DFT results

TASK predicts that O-vacancy defect near the interface of an amorphous SiO2 film on amorphous InGaZnO4 (model #2) (5.7 Å into the amorphous SiO2 from interface 1) (remark: one site in one model; a metastable level in HSE06; the same calculation in HSE06 missed its lab check) has a defect level (+2/+1) above EV of a-InGaZnO4 of 2.47 eV.